formula & symmetry & case & functional & average nearest-neighbor distance [Å] & film thickness (nucleus to nucleus) [Å] & min. internuclear distance [Å] \\
\hline
Rh₃Ga (111) & Pm-3m, cubic & t_film = 10.9 Å & r2SCAN meta-GGA & 2.649 & 8.837 & 2.635 \\
FeCo₅Zn₂ (100) & I4/mmm, tetragonal & t_film = 5.9 Å & DFT (PBEsol) & 2.369 & 4.314 & 2.321 \\
Zr2Se & P63/mmc & (11-20) surface, 5.2 Å film & r2SCAN meta-GGA & 2.734 & 4.186 & 2.711 \\
UO₃ (100) & P2₁2₁2₁, orthorhombic & t_film = 10.4 Å & HSE06 hybrid DFT & 1.879 & 10.25 & 1.749 \\